Simulation summary

DFT (LDA) predicts that the (100) surface of AlB2As3 (I-4m2) (7.1 Å film) (remark: doubtful: it includes the strain energy of another functional's geometry) has a surface energy σ of 1.14 J/m2.